Calculated properties

[HSE06] 3C-SiC (F-43m), vacancy of C next to interstitial H, in its lowest form at each charge (remark: not checked against measurements): V_rel (q = 0) = 1.2 Å^3, minimum dE_f/dε over defect orientations for biaxial tensile strain in the (001) plane, charge state 0 = -97 meV/%, biaxial strain coefficient of the defect formation energy ((001) plane, tensile positive), highest value over all orientations, charge state 0 = 123 meV/%, rate of change of the formation energy with uniaxial-stress tensile strain along [110], q = 0, lowest value over orientations = -51 meV/%, strain sensitivity of the defect formation energy under [110] uniaxial tensile stress, signed maximum over orientations (q = 0) = 155 meV/%
[HSE06] diamond cubic Si (Fd-3m), Zn_Si-Va_Si, charge -1, spin 1/2, about Cs symmetry, nucleus: Si with 3 Si at 2.36 to 2.40 Å and 1 Zn at 2.72 Å, 4.13 Å from the atom with the most spin, mean of 2 alike (remark: rough, as it's sensitive to the k-mesh; the isotropic part lacks core polarization): eigenvalue of A(²⁹Si) closest to zero = -51.2 MHz, intermediate-magnitude principal value of the ²⁹Si hyperfine tensor = -52.1 MHz, largest-magnitude principal component of A(²⁹Si) = -66.5 MHz
[r2SCAN ΔSCF on r2SCAN+rVV10 geometries] Mo(110) surface with a 1/2 ML (2×1) oxygen overlayer in threefold sites, O atom (bonded to C, and to Mo of the surface) of intact adsorbed RuCpEt(CO)2, coverage 0.89 per nm² (remark: its lab check passed, but had no case like this): O 1s core-electron binding energy (CEBE) from EF on a scale anchored to one measured line = 531.44 eV
[r2SCAN+rVV10] (010) 180° DW in polar Pca21-phase Hf₀.₈₂₁Ce₀.₁₇₉O₂, with the tetragonal pattern reversed and the polar layers in register, which is locally Pbca, one random arrangement of 168 sites: single-domain lattice parameter a = 5.285 Å, lattice constant b (of a single domain) = 5.098 Å, single-domain lattice constant c = 5.134 Å
[r2SCAN+rVV10] antipolar orthorhombic (Pbca) HfO2, clamped to the polar phase's (101) plane at -1% biaxial strain, in its own lowest orientation (remark: not checked against measurements): energy referenced to the polar Pca21 film = -23.8 meV per formula unit
[LAK + Boltzmann transport with a constant mean free path] hexagonal KSn₂ (P6₃/mmc), r2SCAN structure (remark: not checked against measurements): transverse Lorentz-force magnetoresistance Δρ/ρ (mean over three axes, B × MFP = 100 T nm) = 2.5 %, transverse Lorentz-force magnetoresistance Δρ/ρ (mean over three axes, B × MFP = 1000 T nm) = 52 %, longitudinal orbital magnetoresistance Δρ/ρ at Bℓ = 100 T nm, averaged over three axes = 1.1 %, longitudinal orbital magnetoresistance Δρ/ρ at Bℓ = 1000 T nm, averaged over three axes = 17 %
[rev-vdW-DF2] Ta((CH3)3CN)(N(CH3)2)3(NH3) adsorbed on N-terminated ε-TaN(10-11) (remark: this method missed its lab check): E_form using solid Ta and CH₄, NH₃ and H₂ gases as references = 3.67 eV
[PBE0-D3(BJ)//ωB97X-D3(BJ)] the gas-phase ion-pair formation e⁻ + CF3CF=CH2 → CF3CCH2⁺ + F⁻ + e⁻, parent molecule: 2,3,3,3-tetrafluoropropene (remark: not checked against measurements): 0 K thermochemical limit for the reaction = 11.25 eV
[r2SCAN+rVV10] layered hexagonal AlN alloyed with Sc (25% of the cation sublattice), flat layers imposed, stress-free, one quasi-random Al36Sc12N48 cell: unit-cell volume per cation site = 21.18 Å^3, c/a = 1.252
[r²SCAN] Ag substituting for Al at the Σ5 (210)[001] symmetric tilt grain boundary in L12 Al3Sc, 2.68 solute atoms per nm²: minimum Ag–Al separation = 2.52 Å, minimum Ag–Sc separation = 3.14 Å, normal expansion relative to the clean grain boundary = -0.07 Å
[r²SCAN] regular Si-Si bond with added H near the interface of Si4O5N2 on Si(001), 1.0 Å into the Si from interface 1 (remark: one site in one model; the defect moves or rebonds away from this site; not checked against measurements): binding energy Eb vs. H_i located 5.5 Å into the Si (EF at the Si CBM, positive = bound) = 0.63 eV
[B2GP-PLYP-D3(BJ)//ωB97X-D3(BJ)] gas-phase ion-pair formation e⁻ + ZrMeF3 → ZrF3⁺ + CH3⁻ + e⁻ (remark: not checked against measurements): 0 K thermochemical limit for the reaction = 11.10 eV
[rev-vdW-DF2] reaction Ru(dmpd)2(g) → Ru(s) + 17/2 C(s) + 11/2 CH4(g), dmpd: 2,4-dimethylpentadienyl (remark: this method missed its lab check, putting depositions too far uphill): reaction energy (electronic) = -5.66 eV, free energy change of the reaction at 200 °C, 1 bar of each gas = -8.75 eV, free energy change of the reaction at 300 °C, 1 bar of each gas = -9.32 eV, free energy change of the reaction at 400 °C, 1 bar of each gas = -9.88 eV
[rev-vdW-DF2] reaction Ti(CH3CH(CH3)O)4* + H* → Ti(CH3CH(CH3)O)3* + CH3CH(CH3)OH* on Al-terminated γ-TiAl(110): Ti-O bond length in the transition state (breaking bond) = 3.66 Å, transition-state O–H distance for the bond being formed = 1.29 Å, imaginary frequency of the transition state (magnitude, rigid slab) = 1248 1/cm, Bader charge on the adsorbate in the transition state (net) = -1.44 e, zero-point energy correction to the forward activation energy = -0.09 eV
[PBEsol (partly with r2SCAN force constants) + T-matrix and Boltzmann transport] cubic diamond (C), Al_C defect, charge +1, 2 unpaired electrons, no free-carrier scattering, 1e20 defects/cm³ (remark: the same calculation in r2SCAN missed its lab check on dopants that give free carriers; leaves out scattering by the defect's spin or reorientation; rough, as its spin state depends on the k-points): mean defect-induced phonon scattering rate at 4 THz = 0.70 ns⁻¹, mean defect-induced phonon scattering rate at 6 THz = 4.4 ns⁻¹, mean defect-induced phonon scattering rate at 8 THz = 26 ns⁻¹, mean defect-induced phonon scattering rate at 12 THz = 240 ns⁻¹, mean defect-induced phonon scattering rate at 16 THz = 160 ns⁻¹, mean defect-induced phonon scattering rate at 24 THz = 110 ns⁻¹
[PBEsol] orthorhombic PtSi (Pnma), nitrogen displaced off-center from the silicon lattice site (remark: the crystal distorts easily, so it may depend on the cell; a host atom left its site as it relaxed; may depend on the cell's size): relaxation volume in a 192-site supercell = 2.7 Å^3, minimum interatomic distance between the defect atom and Si = 1.73 Å, displacement of the N defect atom from its site center = 1.21 Å, QTAIM charge of the N defect atom = -1.79 e
[HSE06 on r2SCAN geometries] amorphous In-Zn-O with In:Zn = 1:2, In atom (bonded to 6 O; 2.79 Å from the defect) at interstitial H (charge +1; as a hydroxyl; nearest metals Zn at 2.4 Å, Zn at 2.6 Å, Zn at 2.6 Å, In at 2.7 Å and Zn at 2.8 Å) (remark: such values missed their lab check, which had only other elements; a learned potential made the glass): indium-115 quadrupolar coupling C_Q = -322 MHz
[transition-state theory on r2SCAN+rVV10 (no better than guessing on published processes)] bare TiN(100) against amorphous SiO₂ terminated by 4.1 OH per nm², initial uptake of (2,4-dimethylpentadienyl)(ethylcyclopentadienyl)ruthenium after the inhibitor acetylacetone (enol) (100 Pa; a layer with a one-molecule gap in each cell wherever it stays), precursor at 10 Pa (remark: this method missed its lab check on sticking probabilities; first steps on ideal surfaces, not a film's selectivity; one patch of a glass that a learned potential made; the limits are for a further step that takes 1 s or no time; the slab has a lower form; this approach missed its lab check on selectivity; uptake on SiO2 is rough; uptake on TiN(100) may be too low): lower-bound log₁₀ uptake-rate ratio, TiN(100)/SiO₂, at 150 °C = -58.2, log10(r_TiN(100)/r_SiO₂) upper bound (150 °C) = -50.5
[PBE0-D3(BJ)] gaseous ZnEt2(SMe2): molecular dipole moment = 2.73 D, energy of the highest-lying occupied molecular orbital = -6.15 eV, calculated HOMO–LUMO gap = 5.79 eV, zero-point vibrational correction = 540.0 kJ mol⁻¹, standard molar entropy S°_m(298 K) = 500 J/(mol K), harmonic frequency of the strongest IR band = 3015 1/cm
[HSE06] zinc blende GeSi, Re_Si defect (remark: spin-orbit coupling matters here, and is left out; less sure for a partly filled d or f shell): acceptor ionization energy (0/-) = 0.41 eV, (0/-) defect level below the bottom of the conduction band = 0.68 eV
[HSE06] monoclinic InGaZnO₄ (P2/m), Agᵢ defect, with its cations ordered, in the lowest form on its migration path (remark: a rival form or path lies close; not checked against measurements): charge-state +1 relaxation volume, Fermi level pinned to the valence band edge = 23.2 Å^3, charge-state +1 relaxation volume, Fermi level pinned to the conduction band edge = 26.9 Å^3
[r2SCAN+rVV10] isolated Co adatom on a 1T-HfS₂ monolayer (remark: may depend on the cell and k-mesh): nearest S neighbor distance in the transition-state geometry of the most favorable hop = 2.15 Å, height h at the TS of the most favorable hop, above the top atom of the clean surface = 0.91 Å, Bader charge at the transition state of the lowest-barrier hop = 0.63 e, magnitude of the Hirshfeld atomic spin population N↑ − N↓ of the adatom at the easiest hop's saddle point = 1.92 Bohr magnetons
[HISS] V_O near the a-HfO₂/a-In₃GaZn₂O₈ interface, 2.0 Å into the amorphous HfO2 from interface 1, at a site bonded to 2 Hf + 1 Zn (remark: one site in one model; the carrier is trapped on other atoms nearby; not converged with the cell's size; a lower structure may be missing; the same calculation in HSE06 missed its lab check): effective correlation energy U (negative for negative-U behavior), charge state +1 = -0.73 eV
[r2SCAN + spin-orbit coupling + Boltzmann transport] hexagonal CaPd₅ (P6/mmm) (remark: the same calculation in r2SCAN missed its lab check): a-axis phonon-limited resistivity at 373 K = 30.4 μΩ·cm, c-axis phonon-limited resistivity at 373 K = 21.7 μΩ·cm, average electrical resistivity over crystal directions at 373 K, phonon scattering only = 26.8 μΩ·cm
[r2SCAN on r2SCAN+rVV10 geometries] bare RuAl(110), Ga atom (in CH3Ga; bonded to C, and to 2 Ru of the surface) of reacted GaMe3 (split into CH3Ga (on Ru), CH3 (on Ru) and CH3 (on Al and Ru)), coverage 1.00 per nm² (remark: other products may be lower): ground-state Bader charge of Ga = 0.59 e, final-state Bader charge of Ga, including the core-hole charge = 0.44 e, gain in QTAIM electron population of the adsorbate due to the core hole (exaggerates the charge transfer) = 1.10
[transition-state theory on r2SCAN+rVV10] clean (111) facet of Cu, trimethylaluminium adsorbed on a full inhibitor layer of acetic acid (bound by AcOH → C2H3O2* + ½ H2; 6.7 per nm²), 1.48 nm² cell (remark: not checked against measurements; with estimated vibrations): 150 °C rate constant for desorption as the intact molecule, as log10(k/s⁻¹) = 12.7
[transition-state theory on ωB97M-V//r2SCAN+rVV10] hydroxylated α-Al₂O₃ substrate, (0001) face, bridging OH site density 15.3 nm⁻², reaction O-H* + ZrCl4 → O-ZrCl3* + HCl (first ligand exchange), 1.37 nm² cell (remark: r2SCAN+rVV10 missed its lab check on barriers): log10 of the rate constant in s⁻¹ from the adsorbed state at 100 °C = -2.4, log10 of the rate constant in s⁻¹ from the adsorbed state at 200 °C = 0.9, log10 of the rate constant in s⁻¹ from the adsorbed state at 300 °C = 3.0, log10 of the rate constant in s⁻¹ from the adsorbed state at 400 °C = 4.5
[B2GP-PLYP-D3(BJ)//ωB97X-D3(BJ)] electron-induced fragmentation of a free GaCl₂(NC₄H₈) molecule into GaCl₂ + NC₄H₈⁺ + 2e⁻ with the ion in a rearranged structure, ligand: pyrrolidino (remark: not checked against measurements): 0 K thermochemical limit for the reaction = 8.39 eV
[B3LYP-D4/C-PCM with 12 explicit outer waters] [CdF(H₂O)₅]⁺(aq), octahedral, singlet: average Cd–F bond length = 2.253 Å, Cd–water bond distance (avg.) = 2.358 Å, count of donated hydrogen bonds to outer-sphere water = 10, number of solute–outer water hydrogen bonds with the solute as acceptor = 6
[DD-RSH-CAM] 3R-MoS2 (R3m), Hf on Mo's site: zero-phonon transition energy for electron capture by the q = -1 defect = 0.80 eV, lattice reorganization energy λ (e⁻ capture, initial q = -1) = 0.03 eV, emission peak energy for radiative electron capture in charge state -1 = 0.77 eV, emission FWHM at 300 K for electron capture in charge state -1 = 0.08 eV
[RPBE] B segregant at the Ti-terminated Ru(0001)/TiN(111) coincidence interface, one solute atom per 1.01 nm², matched at 16:13 surface cells, rotated by 13.9°, TiN strained by 0.3% and 0.3% (remark: the same calculation in r2SCAN missed its lab check; an idealized interface, with no sites tried inside the TiN; the conductor would break within itself first): change in Griffith work of interfacial separation per solute atom (Rice-Wang, negative if embrittling), solute on the ruthenium fracture surface = 0.03 eV
[LAK on r2SCAN geometries] a-In–Ga–Zn–O with cation ratio In:Ga:Zn = 4:2:3, O atom (bonded to 1 In, 2 Ga and 1 Zn; 3.42 Å from the defect) at an O vacancy (charge 0; the missing O was bonded to 2 In and 1 Ga; nearest metals Ga at 1.6 Å, In at 1.8 Å, In at 1.9 Å, In at 3.1 Å and Ga at 3.3 Å) (remark: such values missed their lab check; a learned potential made the glass): C_Q(¹⁷O) = 2.11 MHz